Computed values

Calculations on the gas-phase dissociative electron attachment e⁻ + TaF3Cl → TaF3 + Cl⁻ with B2GP-PLYP-D3(BJ)//ωB97X-D3(BJ) (remark: not checked against measurements) yield a reaction threshold energy from thermochemistry at 0 K of 0.62 eV.

With transition-state theory on HSE06-D3(BJ)//r²SCAN+rVV10 with a ωB97M-V cluster correction, we obtain for the etch step (*O)SiF3 + H2(g) → *OH + SiHF3(g) (H2 breaking the last Si-O back bond; once the site has reacted with 1 HF) on (0001)-oriented α-quartz (SiO2) with 9.7 × 10¹⁴ geminal surface hydroxyls per cm² (1.44 nm² surface cell) (remark: r2SCAN+rVV10 missed its lab check on barriers) a log10 of the forward rate per vacant site (s⁻¹) from the gas at a reactant partial pressure of 1 Torr and 25 °C of -34.8, a log10 of the forward rate per vacant site (s⁻¹) from the gas at a reactant partial pressure of 1 Torr and 250 °C of -18.6 and a log10 of the forward rate per vacant site (s⁻¹) from the gas at a reactant partial pressure of 1 Torr and 600 °C of -10.1.

Calculations on F trapped at a vacancy of Al in AuAl2 [Fm-3m] (F next to 1 Al) with RPBE on rescaled r²SCAN geometries (remark: not checked against measurements; it has a very soft mode at the vacancy, so its vibrations are rough) yield a zero-point-corrected vacancy binding energy E_bind of interstitial F (ZPE from r2SCAN, positive when binding is favorable) of 0.78 eV.

With ωB97M-V, we obtain for the gas-phase reaction CH3CH(CH3)NCCH2 → CH3CHCH2 + CH2CNH (remark: this method missed its lab check on main-group barriers) a ΔH‡_298 (single step) of 278.5 kJ/mol and an activation entropy at 298 K and 1 bar (one step) of 19 J/(mol K).

With HSE06 (relaxed in HSE06), we obtain for substitutional N on the O site in amorphous Ga-Zn-O (Ga:Zn = 1:2) (3-fold O site, pre-defect distances 1.83/1.85 Å to Ga and 1.99 Å to Zn) (remark: a learned potential made the glass; not checked against measurements, and a related check on crystals missed; one site in one model) a (+1/0) CTL below the CBM of 1.59 eV, a (0/-1) CTL below the CBM of 1.51 eV, a (+1/-1) CTL above the VBM of 1.24 eV, a (+1/0) CTL above the VBM of 1.20 eV and a (0/-1) CTL above the VBM of 1.28 eV.

Calculations on a pair made of H at an interstitial site and Li substituting for Zn in ZnGaInO4 [P2/m] (Ga and Zn ordered in rows, charge +1, spin 1/2, about C1 symmetry, nucleus: O with 2 Ga at 1.91 to 2.11 Å and 2 Zn at 1.97 to 2.02 Å, 2.65 Å from the atom with the most spin) with HSE yield a ¹⁷O HFC principal value Aii (lowest in magnitude) of 2.35 MHz, an oxygen-17 hyperfine interaction tensor eigenvalue with the middle absolute value of 2.41 MHz, a largest-magnitude principal value of the ¹⁷O hyperfine tensor of -28.7 MHz and a core contribution to the ¹⁷O Fermi contact term of 8.61 MHz.

With r²SCAN on r²SCAN+rVV10 geometries, we obtain for a surface Ru atom (bonded to H, O and 9 Ru, and to C of the adsorbate; 1.1 Å below the adsorbate-free surface's top heavy atom) beside the adsorbed product of the step Ru(EtCp)2 → C14H17Ru* + H* (Ru(EtCp)2 dissociates at a C-H bond of an ethyl's CH3) on O(2×2)/Ru(0001) surface with hcp-site O at 1/4 ML coverage (coverage 0.99 × 10¹⁴ cm⁻²) (remark: the product may have lower forms) a Bader atomic charge q(Ru) in the electronic ground state of 0.34 e and a Q_Bader of Ru (final state, incl. core-hole charge) of 0.01 e.

With r²SCAN+rVV10, we obtain for the reaction Zr-O + HF → Zr-F + H-O of one molecule with one Zr-O bond in a-Zr2Al2O7 (at one 2.03 Å bond picked for a low transition state, with the attacked Zr bonded to 7 O, and the leaving O to 1 Al and 2 Zr at angles of 104° and 129° to the bond, in the product) (remark: a learned potential made the glass; other bonds change too; the molecule falls apart with no barrier; the attacked bond doesn't fully break) a Bader atomic charge Q of the attacked zirconium centre of 2.67 e, a Bader charge of the leaving oxygen of -1.46 e, a net atomic charge of the molecule's F from Bader analysis of -0.87 e and a Bader charge of the transferred hydrogen of 0.66 e.

Calculations on w-Al0.67Sc0.33N:Ga with Ga at 25% of cation sites (fully relaxed Al20Sc16Ga12N48 supercell, one special quasi-random structure) with GGA-PBEsol (remark: the same calculation in r2SCAN+rVV10 missed its lab check) yield an electromechanical coupling coefficient k_t² of 17.2 %.

With LAK on r²SCAN geometries, we obtain for an O atom (bonded to 1 In, 1 Ga and 1 Zn; to 2 In, 1 Ga and 1 Zn without the defect; 2.85 Å from the defect) at an O vacancy holding one H (charge +1; as H on metal; the missing O was bonded to 1 In, 1 Ga and 1 Zn; nearest metals Ga at 1.7 Å, Zn at 1.9 Å, In at 2.9 Å, Zn at 3.5 Å and Ga at 3.5 Å) in amorphous In-Ga-Zn-O (In:Ga:Zn = 1:2:1) (remark: such values missed their lab check; a learned potential made the glass; includes a lasting rearrangement of the glass) a ¹⁷O NMR quadrupolar coupling parameter C_Q of 2.71 MHz.

Calculations on an O atom (of a hydroxyl; neighbours Ga at 1.95 Å (which has 5 O), Ga at 1.99 Å (6 O), Zn at 2.38 Å (5 O); H at 0.973 Å; 0.97 Å from the defect) at an O vacancy holding two H (charge +2; as one H on metal and a hydroxyl; the missing O was bonded to 4 In; nearest metals In at 2.0 Å, In at 2.3 Å, In at 2.4 Å, In at 2.7 Å and In at 3.6 Å) in amorphous In-Ga-Zn oxide (In:Ga:Zn = 2:1:1) with r²SCAN (remark: such values missed their lab check; a learned potential made the glass) yield a ¹⁷O NMR quadrupolar coupling parameter C_Q of -6.04 MHz and a quadrupolar asymmetry parameter ηQ of 0.54.

With ωB97M-V//r²SCAN+rVV10, we obtain for NH3 on unpassivated amorphous Al2O3 (not dissociated, surface concentration 0.90E14 cm-2) (remark: not checked against measurements; one small patch, and a learned potential made the glass) an E_ads (negative for stable adsorption) of -1.55 eV.

With LAK + Landauer transport, we obtain for Ta-decorated Σ3 (111)[1-10] STGB of BCC Mo (substitutional (Mo replaced), solute loading 1.45 atoms per nm²) (remark: the same calculation in r2SCAN missed its lab check on pure metals' clean boundaries; the solute hardly binds there; the solute's site lies off the boundary plane; may not be converged) a segregation-induced change in GB specific resistance of 0.006 fΩ m², an area-normalized resistance of 0.813 fΩ m², an average electron reflection coefficient of 48.6 % and a specific Landauer conductance (per unit area) of 0.5974 ×10¹⁵ S/m².

With B2GP-PLYP-D3(BJ)//ωB97X-D3(BJ), we obtain for the gas-phase dissociative ionization e⁻ + WCl3(NH2) → WCl3 + NH2⁺ + 2 e⁻ (remark: not checked against measurements) a reaction threshold energy from thermochemistry at 0 K of 14.75 eV.

Calculations on Mo substituting for Si in 3C-SiC (net charge +2 e) with HSE (remark: from a small supercell, whose images affect the defect strongly) yield a Mo–C interatomic distance (4 closest C neighbours) of 1.94 angstrom and a longitudinal force constant ΦL(Mo–C) for the 4 C atoms nearest to Mo of 16.9 eV/Å².

With r²SCAN+rVV10, we obtain for pseudomorphic Cu on bare TaC(100) (2 monolayers) a work function Φ of 4.30 eV, a shortest distance between the first layer and substrate C atoms of 1.95 angstrom, a net atomic charge from Bader analysis, per first-layer atom of 0.01 e, an unsigned Hirshfeld spin moment per atom in the outermost layer of 0.00 Bohr magnetons and a d-band center of the topmost atomic layer (EF = 0) of -2.28 eV.

Calculations on the gas-phase dissociation RhCp(NMe3)⁺ → RhCp + NMe3⁺ with ωB97M-V//ωB97X-D3(BJ) (remark: not checked against measurements) yield a dissociation energy (T = 0 K) of 3.33 eV.

Calculations on a C atom (in CH3Zn; bonded to 3 H and Zn) of reacted ZnMe2 (split into CH3Zn (on Si) and CH3 (on Si)) on H-terminated Si(100)-(2×1) (one H per dimer atom) (coverage 0.85 × 10¹⁴ cm⁻²) with r²SCAN ΔSCF on r²SCAN+rVV10 geometries (remark: not checked against measurements; other products may be lower; a charge-transfer final state, so the main line may lie higher) yield a core-level C 1s binding-energy shift (relative to C bonded to 3 H and Zn in gaseous ZnMe2) of -1.02 eV and a final-state (screening) part of the C 1s shift (relative to C bonded to 3 H and Zn in gaseous ZnMe2) of -1.53 eV.

With r²SCAN, we obtain for W substituting for Al in AlN (most stable geometry for each charge state) (remark: not checked against measurements) a trace of the relaxation volume tensor for q = +3, EF at the VBM of 7.5 Å^3, a relaxation volume in charge state +3 with the Fermi level at the conduction band minimum of 27.8 Å^3, a gradient of formation energy against tensile biaxial strain, (001) plane, charge +3, p-type limit (EF at VBM) of 97 meV/% and a slope of defect formation energy vs. tensile strain, uniaxial stress along [100], charge +3, Fermi level at the valence band edge of 35 meV/%.

With rev-vdW-DF2//r²SCAN+rVV10, we obtain for the reaction H* + H* → H2(g) (recombinative desorption) at the two atoms of one dimer (Si-H and Si-H) on unrelaxed (coherent) Si0.5Ge0.5(001)-(2×1) layer with the in-plane lattice of Si, −2.0% strain, H-terminated surface (2.36 nm² surface cell) (remark: not checked against measurements; one random arrangement of the alloy) a reaction energy ΔEr to the isolated products of 1.86 eV, a ΔEr to the adsorbed product state, prior to desorption of 1.80 eV and an energy of desorption of the gaseous product of 0.06 eV.

With r²SCAN+rVV10, we obtain for a free-standing (110) film of 6 cation layers cut from tetragonal (P42/nmc) Hf0.5Zr0.5O2 (indexed on a 3.6 × 3.6 × 5.2 Å cell, Hf and Zr in alternate planes, with 1 HF taken up on each face per 26 Å² cell) (remark: not checked against measurements; it may have no barrier to the lower form; sensitive to the arrangement of H; only metastable; the k-mesh can miss a band edge) an ionisation energy I (mean of top and bottom faces) of 7.74 eV, a depth of the conduction band minimum below the vacuum level, averaged over both faces of 3.46 eV and a calculated E_gap (counting any surface states) of 4.27 eV.

Calculations on the gas-phase reaction ZrCp2Me2 + HF → ZrCp2MeF + CH4 with PBE0-D3(BJ) yield a modulus of the imaginary harmonic frequency of the transition structure of 167 cm-1, an interatomic distance between fluorine and hydrogen in the transition state, for the bond that breaks of 1.026 angstrom, an interatomic distance between zirconium and carbon in the transition state, for the bond that breaks of 2.407 angstrom, a r‡(C···H), forming of 1.570 angstrom and a r‡(Zr···F), forming of 2.634 angstrom.

With optB88-vdW//rev-vdW-DF2, we obtain for the reaction (Cp)* → CHCHCHCHCH* on Si-terminated PtSi(011) (axes b < a < c) (remark: not checked against measurements) a reaction energy with each species adsorbed separately of 0.15 eV.

Calculations on the second transition state in the aqueous cleavage of the Si-H bond of Si(OSiH3)3-H (a cluster model of silicon's native oxide) by water (helped by H3PO4) (3 further explicit waters, etchant at 1 mol/L, associative path; at this point: Si-H breaks and 2 H transfers) with B3LYP-D4/C-PCM yield a silicon–hydrogen separation along the bond to the leaving group of 1.668 angstrom and a magnitude of the imaginary wavenumber of 918 cm-1.